Computed values

Within PBEsol, the band of the Ir-F stretch of F bonded to Ir and Mo (2 modes per cell) at the reacting site after the step MoF6 → MoF5* + F* on clean Ir(111) surface (1.0 nm² cell) (remark: such values missed their lab check in r2SCAN+rVV10; the product may have lower forms) is found to have an intensity-weighted band centre (harmonic) of 408 1/cm.
Within r²SCAN+rVV10 with PBEsol's Born charges and ε∞, a periodic stack of TiO2 and SnO2 (100) layers sharing one rutile lattice (7 and 1 cation planes in turn, stress-free, space group P2/m, the ideal rutile cell's axes, single domain at 0 K and fixed strain) (remark: this method missed its lab check; the rutile cell can't hold a distortion that may lower it; functionals disagree on whether it's polar; undoped rutile TiO2 comes out much too soft) is found to have an average static dielectric constant of 421, an out-of-plane static dielectric constant of 73.0, a static relative permittivity along the a axis of 73.0, a static relative permittivity along the b axis of 160 and a c-axis static dielectric constant of 1030.
Within r²SCAN, an In atom (bonded to 5 O; 3.58 Å from the defect) at an O vacancy (charge 0; the missing O was bonded to 1 In and 2 Ga; nearest metals Ga at 1.5 Å, Ga at 1.7 Å, In at 2.3 Å, In at 3.5 Å and In at 3.6 Å) in amorphous In-Ga-O with In:Ga = 1:1 (remark: not checked against measurements; a learned potential made the glass; with the core hole its sign may differ) is found to have an initial-state contribution to the In 1s binding energy shift from the average over In atoms in the defect-free film of 0.17 eV and an In 1s binding energy shift without final-state effects, relative to the same atom in the absence of the defect of 0.20 eV.
Within LAK on r²SCAN geometries, an O atom (bonded to 4 In; 2.94 Å from the defect) at an O vacancy holding two H (charge +2; as one H on metal and a hydroxyl; the missing O was bonded to 3 In and 1 Ga; nearest metals Ga at 1.8 Å, In at 2.2 Å, In at 2.5 Å, In at 2.8 Å and In at 3.6 Å) in amorphous In-Ga-Zn oxide (In:Ga:Zn = 10:1:1) (remark: such values missed their lab check; a learned potential made the glass; includes a lasting rearrangement of the glass) is found to have an electric quadrupole coupling constant C_Q of the O-17 nucleus of -2.39 MHz.
Within PBE0-D3(BJ)//ωB97X-D3(BJ), gaseous SeCl(NHtBu) (name: (tert-butylamido)chloroselenium) (remark: not checked against measurements; the ion is at best metastable) is found to have an adiabatic ionisation energy of 7.97 eV.
Within r²SCAN+rVV10, a shorted MIM capacitor with a wurtzite AlN(0001) dielectric and Pt(111) electrodes (8 cation planes thick, fcc Pt strained to fit the film, abrupt single-domain model, with 1/3 H added for each outermost cation at its top interface, polarized toward the top interface, at the interface that the polarization points away from) (remark: not checked against measurements; an electrode reconstructed) is found to have an interlayer spacing between the last cation layer of the film and the first electrode layer of 2.64 Å, an out-of-plane buckling of the electrode's atomic layer adjacent to the film of 0.33 Å, a Q_Bader/A of the electrode's nearer half of 1.26 e/nm², an average atoms-in-molecules (AIM) charge q(N) of the film's outermost nitrogen of -1.94 e and a maximum height of the film's N atoms above its outermost cation plane of 0.53 Å.
niobium(III) nitride (Fm-3m) (in uniaxial strain normal to (110), lateral lattice held) was studied in r²SCAN (remark: in r2SCAN the structure is unstable, or nearly so, even before it's strained), where its tensile Cauchy stress σ at a strain of 1.2% equals 5.54 GPa, its tensile Cauchy stress σ at a strain of 3% equals 13.1 GPa, its tensile Cauchy stress σ at a strain of 6% equals 22.9 GPa, its tensile Cauchy stress σ at a strain of 9% equals 29.9 GPa, its tensile Cauchy stress σ at a strain of 12% equals 33.7 GPa and its tensile Cauchy stress σ at a strain of 15% equals 35.8 GPa.
Within RPBE, a Ru monomer at a close-packed step on Au(100) (remark: the same calculation in r2SCAN+rVV10 missed its lab check on barriers; the adatom is metastable, as it's lower once it enters or rearranges the surface) is found to have a migration barrier on the upper terrace, by hopping of 1.050 eV, a descent saddle-point energy for the hop mechanism, relative to the upper-edge adsorption site of 1.218 eV, a ΔEES for the hopping mechanism, ETS(descent) − ETS(terrace) of 0.173 eV, an Ea for step descent by exchange (initial state at the upper step edge) of 0.080 eV and a step-edge (Ehrlich–Schwoebel) barrier for interlayer exchange, descent saddle minus terrace saddle of -0.965 eV.
An O atom (bonded to 4 Zn at 1.90 to 2.18 Å) in amorphous Ga-Zn oxide (Ga:Zn = 1:1) (defect-free, quenched sample 8) was studied in r²SCAN with semicore states (remark: such values missed their lab check; a learned potential made the glass), where its electric quadrupole coupling constant C_Q of the O-17 nucleus equals 3.07 MHz.
Within HISS, substitutional N on an O site with added H near the amorphous HfO2/amorphous InGa3Zn2O8 interface (0.6 Å into the amorphous InGa3Zn2O8 from interface 1) (remark: one site in one model; the passivant doesn't stay bonded at the defect; includes a wider rearrangement of the stack; an unsure charge correction; the same calculation in HSE06 missed its lab check) is found to have a (+6/+5) charge transition level above the VBM of amorphous InGa3Zn2O8 of 2.43 eV.
Within r²SCAN+rVV10, MoO2Cl2 on a c(2×2)-Cl/Cu(100) surface with half a monolayer of Cl in the fourfold hollows (coverage 0.99 per nm², intact) is found to have a deformation energy of the surface of 0.00 eV, an adsorbate deformation energy of 0.01 eV, an interaction energy between the deformed adsorbate and the deformed surface of -0.44 eV, a non-local van der Waals contribution to the adsorption energy of -0.31 eV, a change in zero-point energy upon adsorption of 0.01 eV and a maximum harmonic frequency of the adsorbate of 1031 1/cm.
Within r²SCAN, polar orthorhombic (Pca21) ZrO2 with Ba on 3.12% of the cation sites and W on 3.12% of the cation sites (stress-free, one quasi-random Zr30BaWO64 cell) (remark: not checked against measurements; uncertain, as one strain is very soft) is found to have a Hill-averaged bulk modulus of 156 GPa and a GH of 91 GPa.
Within r²SCAN, an O atom (bonded to 1 In, 1 Ga and 1 Zn; 3.88 Å from the defect) at an O vacancy holding one H (charge +1; as H on metal; the missing O was bonded to 2 Ga and 1 Zn; nearest metals Ga at 1.9 Å, Ga at 1.9 Å, Zn at 2.3 Å, Zn at 3.6 Å and Zn at 3.7 Å) in amorphous phase of In-Ga-Zn-O with 1:4:1 cation stoichiometry (remark: such values missed their lab check; a learned potential made the glass) is found to have an electric quadrupole coupling constant C_Q of the O-17 nucleus of 4.08 MHz and a quadrupolar asymmetry parameter ηQ of 0.24.
Within r²SCAN+rVV10, RuCpEt(CO)2 adsorbed on bare β-Mo2N(001) (coverage 0.69 per nm², intact) (remark: partly dissociated, with a bond stretched by over 18%; the surface is metastable, as it has a lower form) is found to have a largest change in C-O bond length on adsorption of 0.177 Å and a largest change in C-H bond length on adsorption of 0.072 Å.
Within r²SCAN with HSE06 band edges, Sb at the Mg position in ordered Mg0.5Zn0.5O (Pmc2_1) (an ordered alloy) (remark: a further charge may be stable) is found to have a highest stable charge state of 3 e and a q_min (lowest stable charge state) of 1 e.
Y,F-codoped polar orthorhombic Hf0.5Zr0.5O2 (Pca2₁) with Y on 3.12% of cation sites and F on 1.56% of anion sites (stress-free, one quasi-random Zr16Hf15YO63F cell, uniform polarization reversal with the polar and spacer layers swapping roles) was studied in PBEsol (remark: not checked against measurements; another path to the same state is lower), where its polarisation switching barrier equals 99.3 meV per formula unit.